| Crystal | Case | Functional | Remark | Passivation reaction energy (negative if exothermic) exchanging atoms with Ge and fcc Al (Fermi level at mid-gap of Al0.25Ga0.75N) [eV] |
|---|---|---|---|---|
| N3-coordinated Ge that takes the place of an Al dangling-bond atom near the interface of Si3N4 deposited on polar-face Al0.25Ga0.75N | in Al0.25Ga0.75N, 0.7 Å from the metal-polar Al0.25Ga0.75N(0001)/Si3N4 interface (no. 1) | HISS | one site in one model; a hybrid's energy for a metal is a doubtful reference; not checked against measurements | 2.79 |